r2SCAN meta-GGA run on Ba₃MgZn (Cmcm, orthorhombic) finished: ħω_p = 2.87 eV, vF,rms = 3.71 ×10⁵ m/s, ρ0λ product = 23.5 ×10⁻¹⁶ Ω m², minimum plasma frequency = 1.92 eV, ħω_p (max) = 3.27 eV, product of bulk resistivity and mean free path (ρ0λ) along the optimal axis = 18.3 ×10⁻¹⁶ Ω m²
r2SCAN meta-GGA run on SrNi3P3 (Pm-3n) finished: ħω_p = 4.23 eV, vF,rms = 4.35 ×10⁵ m/s, ρ0λ product = 13.4 ×10⁻¹⁶ Ω m²